Calculated properties

Compound	Symmetry	Method	Remark	Result
Zr2Ni2P3	C2/m	r²SCAN	-	Ep,mid/Ep,max of the three principal plasma energies 0.95; total solar absorptance of a smooth, flat surface 47 %; T_vis (daylight, 10 nm thick film) 27 %; negative of the ratio of the real to the imaginary part of the permittivity at 633 nm 0.00; reflectivity at 633 nm 48 %; polarization contrast in reflectance at 633 nm 3 points
VTe₂	P6̄m2	r2SCAN+rVV10	only rough, in a semimetal	Ep,mid/Ep,max of the three principal plasma energies 0.68
Y3Zr2N4	C2/m	r²SCAN	-	Ep,mid/Ep,max of the three principal plasma energies 0.94; total solar absorptance of a smooth, flat surface 54 %; T_vis (daylight, 10 nm thick film) 44 %; negative of the ratio of the real to the imaginary part of the permittivity at 633 nm 0.00; reflectivity at 633 nm 43 %; polarization contrast in reflectance at 633 nm 33 points
Th₃Ni₃Sn₄	I4̄3d	r²SCAN	-	Ep,mid/Ep,max of the three principal plasma energies 1; total solar absorptance of a smooth, flat surface 47 %; T_vis (daylight, 200 nm thick film) 0.00 %; negative of the ratio of the real to the imaginary part of the permittivity at 555 nm 0.00; reflectivity at 555 nm 53 %; polarization contrast in reflectance at 555 nm 0 points
Y₃BCl₃	I4₁32	r²SCAN	-	Ep,mid/Ep,max of the three principal plasma energies 1; total solar absorptance of a smooth, flat surface 71 %; T_vis (daylight, 10 nm thick film) 67 %; negative of the ratio of the real to the imaginary part of the permittivity at 633 nm 0.00; reflectivity at 633 nm 20 %; polarization contrast in reflectance at 633 nm 0 points
TbAu₂Si₂	I4/mmm	r²SCAN	-	Ep,mid/Ep,max of the three principal plasma energies 1; total solar absorptance of a smooth, flat surface 45 %; T_vis (daylight, 200 nm thick film) 0.00 %; negative of the ratio of the real to the imaginary part of the permittivity at 555 nm 0.00; reflectivity at 555 nm 49 %; polarization contrast in reflectance at 555 nm 1 points
Ti₃SnN	Cmcm	r²SCAN	-	Ep,mid/Ep,max of the three principal plasma energies 0.54; total solar absorptance of a smooth, flat surface 46 %; T_vis (daylight, 200 nm thick film) 0.00 %; negative of the ratio of the real to the imaginary part of the permittivity at 555 nm 0.00; reflectivity at 555 nm 46 %; polarization contrast in reflectance at 555 nm 2 points
RbOs2O6	Fd-3m	r²SCAN	only rough, in a semimetal	Ep,mid/Ep,max of the three principal plasma energies 0.92